[r²SCAN] low-density a-InGaZnO₄ model with ρ = 5.24 g·cm⁻³, O atom (bonded to 1 In, 1 Ga and 1 Zn; 2.81 Å from the defect) at an O vacancy holding two H (charge 0; as two H on metals; the missing O was bonded to 1 In, 1 Ga and 1 Zn; nearest metals Ga at 1.7 Å, Zn at 1.8 Å, In at 2.7 Å, Zn at 2.8 Å and In at 3.5 Å) (remark: not checked against measurements; a learned potential made the glass; with the core hole its sign may differ): O 1s binding energy shift in the initial-state approximation, relative to the O mean in the pristine film = -0.21 eV, initial-state chemical shift of the O 1s XPS binding energy from the same atom's defect-free value = -0.05 eV